{"compound": "tetragonal GaTiRh2", "space_group": "#139", "method": "DFT (r2SCAN)", "interband ε2 (0.5 eV)": 14, "interband ε2 (0.75 eV)": 15, "interband ε2 (1 eV)": 15, "interband ε2 (1.25 eV)": 15, "interband ε2 (1.5 eV)": 17, "interband ε2 (2 eV)": 23}
{"compound": "tetragonal Ag2Pt5Pd", "space_group": "#139", "method": "DFT (r2SCAN)", "magnetisation [T]": 0.093, "spin polarisation at Fermi level [%]": -7}
{"compound": "MnPdPtO6", "space_group": "P-31c", "method": "DFT (r2SCAN)", "largest spin moment within a sphere [μB]": 2.45, "best other order less best altermagnet [meV per magnetic atom]": -5.7}
{"compound": "rhombohedral Pa3Li4NaSe8", "space_group": "#166", "method": "hybrid DFT (HSE06)", "calculated band gap [eV]": 0.00}
{"compound": "La3BiS6", "space_group": "Cmc21", "method": "r2SCAN+rVV10", "electrons per atom (filled shells, La 5d)": 1.7, "electrons per atom (filled shells, La 4f)": 0.2, "band centre from the valence band top (filled shells, La 4f) [eV]": -1.17, "electrons per atom (filled shells, Bi 6s)": 1.9, "band centre from the valence band top (filled shells, Bi 6s) [eV]": -9.93, "electrons per atom (filled shells, Bi 6p)": 2.2}
{"compound": "orthorhombic Ga9Cu2Y3", "space_group": "#71", "method": "DFT (r2SCAN)", "states at the Fermi level per eV per atom of its element (Y 4d)": 0.76, "states at the Fermi level per eV per atom of its element (Cu 3d)": 0.13, "states at the Fermi level per eV per atom of its element (Ga 4s)": 0.063, "states at the Fermi level per eV per atom of its element (Ga 4p)": 0.20}
{"compound": "monoclinic Y8As3Se4", "space_group": "#12", "method": "r2SCAN+rVV10", "mean Bader charge (Y) [e]": 1.58, "mean Bader charge (As) [e]": -2.04, "mean Bader charge (Se) [e]": -1.64}
{"compound": "Fe4NiIr7", "space_group": "P-3m1", "method": "DFT (r2SCAN)", "sizes of spin moments (with spin-orbit coupling, Fe) [μB]": 3.06, "sizes of spin moments (with spin-orbit coupling, Ni) [μB]": 0.80, "net spin moment (with spin-orbit coupling) [μB per formula unit]": 1.08}